First-principles data

2H-tungsten diselenide, (Ta(W)–v(Se)) defect complex, 2H polytype, at the measured lattice, charge -1, atom: Ta with 5 Se at 2.54 to 2.57 Å and 2 W at 3.09 Å, part of the defect by r2SCAN ΔSCF (remark: such values missed their lab check, which had only other elements; the frozen core may make Ta's shifts 10 to 20% too large) -> Ta 4f BE shift referenced to the tantalum-on-tungsten defect with charge -1 0.09 eV, initial-state component of the Ta 4f XPS chemical shift, referenced to tantalum substituting for tungsten in the -1 charge state 0.13 eV, final-state contribution to the Ta 4f core-level shift relative to Ta on the W site in charge state -1 -0.04 eV
baddeleyite (zirconium dioxide), (Ta(Zr)–H(i)) defect complex, charge 0, atom: Ta with 1 H at 1.75 Å and 7 O at 1.96 to 2.31 Å, part of the defect by PBEsol ΔSCF on r2SCAN geometries (remark: such values missed their lab check, which had only other elements; the frozen core may make Ta's shifts 10 to 20% too large) -> Ta 4f BE shift referenced to the tantalum-on-zirconium defect with charge +1 -0.95 eV